Computed values

We ran rev-vdW-DF2 on a nanosheet of TiGeTe6 (C2/m) (2 monolayers) and found that its computed band gap is 0.4 eV. When a (100)-oriented surface of Cu3Ca2O5 (Cmmm) (3.8 Å thick film) is calculated with HISS, the computed band gap is 0.0 eV. We ran hybrid DFT (HSE06) on a (10-10)-oriented surface of AlZn2AgSc4 (R-3m) (5.5 Å thick film) and found that its computed band gap is 0.0 eV. We ran HSE12 on GaZnCuIr (I-4m2) and found that its computed band gap is 0.0 eV.